formula; space group; case; theory; remark; ΔE_sub [eV]
ZrCo₄Au; No. 216; iridium substitutional on cobalt, 1 in 16; r2SCAN; -; -0.47
Pb₃S₂Te; No. 2; iodine substitutional on tellurium, 1 in 4; r²SCAN+rVV10; doubtful: it includes the strain energy of another functional's geometry; 0.09
PtCoO2; R-3m; Te substituting for Co, 1 in 7; HSE06; doubtful: it includes the strain energy of another functional's geometry; 6.21
TlSe-type In₀.₅Ga₀.₅Te; No. 140; beryllium substitutional on gallium, 1 in 8; HSE06; doubtful: it includes the strain energy of another functional's geometry; 0.65
WSi₅C₆; No. 3; boron substitutional on carbon (next to 3 Si and 1 W), 1 in 12; PBEsol; -; 0.20
ordered In₀.₆Ga₀.₄As₀.₄Sb₀.₆; No. 5; selenium substitutional on arsenic (next to 4 In), 1 in 6; MACE-MPA-0 (machine-learned potential); -; -0.37
U₃Sb₄; No. 220; tantalum substitutional on uranium, 1 in 12; PET-OMat-S (machine-learned potential); -; 1.41
Ir₇Cu; No. 225; lithium substitutional on copper, 1 in 4; r²SCAN+SOC; -; -1.27
Cd₂Zn₄SeTe₅; No. 1; antimony substitutional on zinc (site 1 of 4), 1 in 8; HSE06; -; 2.75
Sc₂Pd₈Te; No. 123; tantalum substitutional on scandium, 1 in 6; r²SCAN+SOC; doubtful: it includes the strain energy of another functional's geometry; 1.59
LiO₈; No. 2; magnesium substitutional on lithium, 1 in 4; rVV10; doubtful: a missing or small moment may come from starting with too little spin, or none; -1.04
MnGaGe; P4/nmm; Rh substituting for Mn, 1 in 8; r2SCAN; doubtful: it includes the strain energy of another functional's geometry; -0.60
ZrTi₄Pt₃Si₈; No. 6; cobalt substitutional on platinum (site 2 of 3), 1 in 6; HSE06; -; 1.08
hafnium disilicide (HfSi₂); No. 15; beryllium substitutional on silicon (next to 4 Hf and 4 Si), 1 in 20; PET-OMat-S (machine-learned potential); -; 0.68
Mg₂Ir₂Si; No. 12; silver substitutional on iridium, 1 in 12; OFR2; -; 1.79
InGaS₃; No. 169; germanium substitutional on gallium, 1 in 6; r²SCAN+rVV10+SOC; -; 2.32
NbRu2Ni; P4/mmm; Ti substituting for Nb, 1 in 8; r²SCAN+SOC; doubtful: it includes the strain energy of another functional's geometry; -0.34
barium tetrafluorobromate (BaBr₂F₈); No. 82; oxygen substitutional on fluorine (site 2 of 4), 1 in 32; LDA; doubtful: it includes the strain energy of another functional's geometry; 2.31
MgIn₉Ga₂; No. 123; zinc substitutional on gallium, 1 in 4; PBEsol; -; 0.27
CrB-type niobium monoboride; -; phosphorus substitutional on boron, 1 in 14; PET-OMat-S (machine-learned potential); -; 0.74
KAuC2; P4/mmm; Hg substituting for Au, 1 in 8; mBEEF; doubtful: it includes the strain energy of another functional's geometry; 1.81
Ga₇As₂Sb₅; No. 8; germanium substitutional on antimony (site 5 of 5), 1 in 15; GAM; doubtful: it includes the strain energy of another functional's geometry; 0.73
InGa₂TeSe₂; No. 1; phosphorus substitutional on selenium (site 4 of 4), 1 in 12; r²SCAN+D3(BJ); -; 1.40
ZnGa2SSe3; P1; Au substituting for Zn, 1 in 5; HSE06; doubtful: it includes the strain energy of another functional's geometry; 2.80
Cd3Se2Te; Imm2; S substituting for Se, 1 in 10; r2SCAN; -; -0.06
In₃Ga₃P₅As; No. 6; tin substitutional on gallium (site 1 of 3), 1 in 6; HSE06; doubtful: it includes the strain energy of another functional's geometry; 1.67
1T-titanium disulfide; -; cobalt substitutional on titanium, 1 in 9; r²SCAN+rVV10; -; 4.08
Ta₇Mo; No. 12; hafnium substitutional on tantalum (next to 8 Ta), 1 in 28; LDA; doubtful: it includes the strain energy of another functional's geometry; 0.37
Ca₃Au₄Sn; No. 166; platinum substitutional on gold (14-fold site), 1 in 16; LDA; doubtful: it includes the strain energy of another functional's geometry; -0.04
VWMoMn; F-43m; Sb substituting for V, 1 in 8; MACE-MPA-0 (machine-learned potential); -; 1.44
ordered Mg₀.₅Cd₀.₅Se; No. 26; indium substitutional on cadmium, 1 in 8; r2SCAN; -; 1.21
SrNbNO2; P4mm; Y substituting for Sr, 1 in 8; r2SCAN; -; -0.23